strontium-doped HfO2, monoclinic P21/c polymorph, 6.25% cation-site substitution, 3.12% of O sites vacant as compensation, epitaxially strained to the (001) plane of the polar phase at -2% biaxial strain, in its own lowest-energy orientation, single Hf30Sr2O62 SQS by HSE06 on r2SCAN+rVV10 geometries (remark: not checked against measurements) => computed VBM–CBM gap (counting any defect levels) 5.20 eV
hexagonal niobium disilicide (#180), boron interstitial, energetically preferred site, B with 4 Si and 4 Nb neighbors, B2H6 as the B source, H2 released by PBEsol on rescaled r2SCAN geometries (remark: not checked against measurements) => E_sol (no ZPE) 1.03 eV, ZPE-corrected solution energy (ZPE from r2SCAN) 0.71 eV
pristine Mo(110) slab, band of the B-Cl stretch of Cl bonded to B and Mo (mixed with the symmetric Mo-B stretch of B bonded to two Cl and three Mo; one mode per cell) at the reacting site after the step BCl3 → BCl2* + Cl*, 1.1 nm² surface cell by PBEsol (remark: such values missed their lab check in r2SCAN+rVV10; the product may have lower forms) => harmonic frequency ω 649 cm⁻¹
amorphous In-Zn oxide (In:Zn = 1:3), O atom (neighbours Zn at 1.90 Å (which has 3 O), Zn at 2.01 Å (4 O), Zn at 2.02 Å (4 O), Zn at 2.04 Å (4 O); 2.41 Å from the defect) at an O vacancy (charge +2; the missing O was bonded to 4 Zn; nearest metals Zn at 1.9 Å, Zn at 2.1 Å, Zn at 2.4 Å, Zn at 2.9 Å and Zn at 2.9 Å) by HSE06 ΔSCF on r2SCAN geometries (remark: not checked against measurements; a learned potential made the glass; without the cell's charged background, about 0.2 eV higher per unit of positive charge) => O 1s chemical shift in binding energy, referenced to the average of all O sites in the defect-free film 0.36 eV
rock-salt magnesia, aluminum-vacancy pair (Al(Mg)–v(Mg)), charge 0, spin 1/2, about Cs symmetry, nucleus: Mg with 6 O at 2.00 to 2.22 Å, 2.22 Å from the atom with the most spin by PBEsol on HSE06 geometries (remark: HSE06, which gave the structure, may spread the hole too far; its structure isn't quite that of the measured centre; the isotropic part lacks core polarization) => ²⁵Mg isotropic hyperfine coupling constant 2.61 MHz, anisotropic ²⁵Mg hyperfine coupling constant b (A∥ = a + 2b) -0.50 MHz
hexagonal wurtzite Al0.75Y0.25N(0001) slab between the Hf-terminated (111) surfaces of two HfN electrodes shorted together, single-domain film of 8 cation layers, zigzag-chain ordering of the minority cation, abrupt interfaces, rocksalt HfN coherently strained to the film by PBEsol with a finer k-mesh on r2SCAN+rVV10 geometries (remark: the same calculation in HSE06 missed its lab check) => electron injection barrier at the electrode from which the polarization points away 0.36 eV, EC − EF at the interface that the polarisation points towards 0.84 eV, p-type Schottky barrier with polarisation pointing away from the interface 2.37 eV, p-type Schottky barrier with polarisation pointing towards the interface 1.89 eV
pristine Ir(111) slab, band of the umbrella of CH3 bonded to C (2 modes per cell) at the reacting site after the step ZnEt2 → ZnEt* + Et*, 1.0 nm² surface cell by rev-vdW-DF2 (remark: not checked against measurements; the product may have lower forms) => surface-normal component of the infrared intensity per cell 2.6 km/mol
amorphous InGaZnO4 with 6.9 OH per nm², band of the O-H stretch of hydrogen-bonded OH bonded to Hf and In (one mode per cell) at the reacting site before the step O-H* + O-HfCl3* → (O)2HfCl2* + HCl (earlier: HfCl4 binds at O-H and loses Cl as HCl), 1.2 nm² cell by rev-vdW-DF2 (remark: not checked against measurements; one small patch, and a learned potential made the glass) => surface-normal component of the infrared intensity per cell 230 km/mol
surface step SiI2OCH(CH2N(CH3)2)(CH3)* → SiIOCH(CH2N(CH3)2)(CH3)* + I* on the Ni/Si-terminated NiSi(010) surface (axes b < a < c) by rev-vdW-DF2 (remark: this method missed its lab check; the surface itself rearranges) => forward barrier Ea,fwd, referenced to the adsorbed reactant 0.10 eV
α-cristobalite SiO2(101) with 4.9 single silanols per nm², band of the O-H stretch of OH bonded to Ge (one mode per cell) at the reacting site before the step Ge-O-H* + Hf(NMe2)4 → Ge-O-Hf(NMe2)3* + HNMe2 (earlier: GeCl4 binds at O-H and loses Cl as HCl, then H2O replaces the grafted group's Cl with OH, releasing HCl (three times)), 1.6 nm² cell by PBEsol => average length of the bonds undergoing the stretching vibration 0.974 angstrom
gaseous CHF2OCH3, name: difluoromethyl methyl ether by G0W0@ωB97X-D3(BJ)//ωB97X-D3(BJ) => binding energy of occupied level 7, counted from the highest, with levels of like energy grouped 16.3 eV, binding energy of occupied level 8, counted from the highest, with levels of like energy grouped 16.7 eV, binding energy of occupied level 9, counted from the highest, with levels of like energy grouped 19.0 eV, binding energy of occupied level 10, counted from the highest, with levels of like energy grouped 19.3 eV, binding energy of occupied level 11, counted from the highest, with levels of like energy grouped 19.7 eV
(0001) surface of fluorinated α-Al2O3, 10.2 F atoms/nm², reaction Al* + 3 F* + H2O(g) → Al vacancy + AlF2(OH)(g) + HF(g) at a top Al atom (originally bonded to 3 F and 3 O), 1.37 nm² cell of a rebuilt version of the surface by HSE06-D3(BJ)//r2SCAN+rVV10 (remark: r2SCAN+rVV10 missed its lab check on which materials etch; the surface has many rebuilt forms, and lower ones may exist) => overall reaction energy per atom removed 4.99 eV
a rearranged form of fluorinated β-Ga2O3(010), with terminal F and bridging F, after replacing 2.2 O per nm² by 2 F each, 1.37 nm² cell by HSE06//r2SCAN+rVV10 (remark: a rebuilt layer, which a real surface needn't reach) => E_vac(modified) − E_vac(unmodified), each relative to the potential deep in the slab -0.19 eV
Ge(100)-(2×1):H with one H per dimer atom, etch step (*Ge)2(*GeH)GeBr + H2O(g) → (*Ge)2GeBr(OH) + *GeH2 (H2O breaking the Ge-Ge dimer bond), cell area 1.28 nm² by r2SCAN+rVV10 => out-of-plane dipole change per cell at the transition state (relative to the surface before reaction, positive outwards) 0.36 e Å, Hirshfeld charge on the reacting O atom at the transition state -0.18 e, Hirshfeld charge on the reacting H atom at the transition state 0.09 e, change Δp in the outward component of the cell's electric dipole moment from the starting surface to the final state with products adsorbed 0.15 e Å
Pca2_1 HfO2 (010) slab in vacuum (6 cation layers), c as the polar axis, uptake of 1 H2O per surface in a 26 Å² cell by LDA on r2SCAN+rVV10 geometries (remark: the same calculation in r2SCAN+rVV10 missed its lab check; the bare film is only metastable) => E_ads per H2O on the clean slab (negative if exothermic) -2.314 eV
hexagonal germanium oxide, nitrogen-hydrogen pair (N(O)–H(i)), charge +1, C1 symmetry, atom: the defect's H, with 1 N as neighbours by r2SCAN => on-site IFC along the stiffest principal axis (rest of the lattice fixed) 36.5 eV/Å², intermediate principal value of the onsite force-constant tensor Φii (all other atoms clamped) 4.43 eV/Å², smallest eigenvalue of the on-site force-constant matrix with all other atoms held fixed 1.02 eV/Å², harmonic zero-point energy difference (H minus D) 83 meV
β-Si3N4(0001) with 6.0 NH2 and 6.0 NH per nm², reaction N-H* + ZnMe2 → N-ZnMe* + CH4 (first ligand exchange), 1.50 nm² cell by HSE06-D3(BJ)//r2SCAN+rVV10 with a ωB97M-V cluster correction (remark: not checked against measurements) => reactant adsorption energy (negative if bound) -0.61 eV, reaction energy with reactants and products at infinite separation -0.81 eV, E(adsorbed products before desorption) − E(separated reactants) -0.97 eV, ΔE for desorption of the volatile product 0.15 eV
reaction H2* → 2 H* on Si-terminated PtSi(011) (axes b < a < c) precovered with 15.8 Si per nm², supercell area of 1.58 nm² by harmonic transition-state theory on rev-vdW-DF2 (remark: this method missed its lab check on clean surfaces' barriers; the search may have missed a lower arrangement of the layer) => log10(kf/s⁻¹) at 200 °C 2.7, log10(kf/s⁻¹) at 300 °C 3.8, log10(kf/s⁻¹) at 400 °C 4.6, log10 of the reactive sticking coefficient at 300 °C -7.2
cubic ruthenium aluminide (#221), titanium diffusion via vacancies, starting pair Ti_Ru–V_Ru, lowest pair with Ti at Al's site, elemental or spontaneous-vacancy rich limits, no competing compounds by optB86b-vdW on r2SCAN geometries (remark: the same calculation in r2SCAN missed its lab check; an upper bound; diffusion in real samples may be far faster) => Q with thermal equilibrium vacancies (Ru-rich limit) 3.63 eV, Q with thermal equilibrium vacancies (Al-rich limit) 2.37 eV
the reactant complex of the gas-phase oxidative addition Pt(CH3)2(CO) + SiH2Cl2 → PtH(SiHCl2)(CH3)2(CO), singlet by PBE0-D3(BJ)//ωB97X-D3(BJ) (remark: not checked against measurements) => relative enthalpy ΔH at 298 K (isolated reactants taken as zero) -49.1 kJ mol⁻¹
4H-silicon carbide (#186), gallium-silicon pair (Ga(Si)–Si(C)), 4H polytype, charge 0, spin 1/2, on the hexagonal site of Si and the quasi-cubic site of C, about Cs symmetry, nucleus: Ga with 3 C at 1.95 to 1.96 Å and 1 Si at 2.29 Å, part of the defect, 2.29 Å from the atom with the most spin by PBEsol on HSE06 geometries (remark: a mean over unlike nuclei or directions; the isotropic part lacks core polarization) => Fermi contact term for ⁶⁹Ga -18.1 MHz, axial hyperfine coupling constant b of ⁶⁹Ga (with A∥ = a + 2b) 66.1 MHz
HfZrO4 (Pc), F on O's site next to Ta on Hf's site, an ordered alloy, in its lowest form at each charge by HSE06 (remark: the pair may not be bound; the supercell may bias an open shell's anisotropy; not checked against measurements) => E_f(strained) − E_f(unstrained) for q = +1 at EF = E_VBM, hydrostatic ΔV/V0 = -1.5% -21 meV, E_f(strained) − E_f(unstrained) for q = +1 at EF = E_VBM, hydrostatic ΔV/V0 = +1.5% 15 meV, change in defect formation energy at -2% biaxial strain in the (001) plane for charge state +1, with the Fermi level at the VBM -56 meV, change in defect formation energy at +2% biaxial strain in the (001) plane for charge state +1, with the Fermi level at the VBM -6 meV, ΔE^f (q = +1, EF = Ev, σ ∥ [100], ε = -1%) 5 meV, ΔE^f (q = +1, EF = Ev, σ ∥ [100], ε = +1%) -6 meV
non-crystalline Ga-Zn oxide of metal composition Ga:Zn = 2:1, O atom (bonded to 2 Ga and 2 Zn; 2.74 Å from the defect) at an O vacancy holding one H (charge +1; as H on metal; the missing O was bonded to 2 Ga and 1 Zn; nearest metals Ga at 1.7 Å, Zn at 2.0 Å, Ga at 2.5 Å, Zn at 2.9 Å and Ga at 3.1 Å) by HSE06 on r2SCAN geometries (remark: such values missed their lab check; a learned potential made the glass; includes a lasting rearrangement of the glass) => NQCC C_Q for ¹⁷O -4.23 MHz
Al2O3 on As-terminated In0.5Ga0.5As(001), Al atom (bonded to 1 F at 1.74 Å, 4 O at 1.91 to 2.19 Å and 1 As at 2.66 Å; bonded to the added F; 1.2 Å into the amorphous Al2O3 from the interface) at an As dangling bond (backed by one Al, one Ga and one In) with added F (charge -1; spin moment 1 μB; 0.3 Å into the In0.5Ga0.5As from the interface) in a stack by HSE06 ΔSCF (remark: atoms' shifts narrowly missed their lab check; one small model of the interface; the alloy is an ordered stand-in; the mean of any spin-split line; the passivant doesn't stay bonded at the defect; the defect has rebonded away from its first site; the frozen core made Al's shifts 12% off in test molecules) => ΔEB(Al 2p) relative to the same atom in the defect-free system -0.70 eV